DFT results

La3ZnAlS7 (No. 173), at T = 300 K / DFT (r2SCAN) / lattice contribution to the thermal conductivity parallel to a 1.6 W m-1 K-1 / LTC along the b-axis 1.6 W m-1 K-1 / κ_L,c 2.3 W m-1 K-1